Compound  System  Method  Remark  Result
chd(ads) → cyclo[CH2CHCHCHCHCH](ads) + H(ads) on F-precovered Mo(110) (10.7 F per nm²)  1.12 nm² cell, chd: 1,3-cyclohexadiene  RPBE//rev-vdW-DF2  the layer has a lower arrangement that the search missed; the layer rearranges into a higher form than its reference, and a lower one may exist; any barrier to entering the layer is left out  energy of the transition state relative to the gas-phase reactant 0.08 eV
β-gallium oxide  complex formed by Fe substituting for Ga and Zn substituting for Ga (FeGa–ZnGa), charge -1, spin 5/2, on the Ga site with 4 O at a mean 1.84 Å and the Ga site with 6 O at a mean 2.00 Å, about C1 symmetry, nucleus: Zn with 4 O at 1.92 to 1.96 Å, part of the defect, 3.27 Å from the atom with the most spin  PBEsol on HSE06 geometries  -  quadrupole coupling eQVzz/h of ⁶⁷Zn 8.24 MHz; net spin on the atom (in its Voronoi cell) 0.017 electrons
F/V(110) (single adatom)  -  r2SCAN+rVV10  not checked against measurements; the slab's magnetism may be an artefact  adsorption energy from the free atom (negative if bound) -5.986 eV
gas-phase formation of Ni(CH2CHCH2)(CH3) and Ga(CH2CHCH2)(CH3)2 from Ni(CH2CHCH2)2 and Ga(CH3)3 via ligand exchange  -  collision-limit rate theory on PBE0-D3(BJ)//ωB97X-D3(BJ)  not checked against measurements; no saddle was found, and the real rate may be far lower  log10 of an upper bound on the rate constant in cm³ molecule⁻¹ s⁻¹ (100 °C, high-pressure limit) -28.0; log10 of an upper bound on the rate constant in cm³ molecule⁻¹ s⁻¹ (200 °C, high-pressure limit) -23.6; log10 of an upper bound on the rate constant in cm³ molecule⁻¹ s⁻¹ (300 °C, high-pressure limit) -20.7; log10 of an upper bound on the rate constant in cm³ molecule⁻¹ s⁻¹ (400 °C, high-pressure limit) -18.7